Calculated properties

When BAs (space group F-43m) doped with Be to 2.3×10²¹ cm⁻³ (6.25% substitution of B) (regularly spaced neutral dopants, constrained to the pristine r2SCAN cell, no SO coupling) is calculated with LAK on r²SCAN geometries (remark: not checked against measurements), the Fermi level below the valence band edge (undoped host with as many holes in jellium) is 0.587 eV.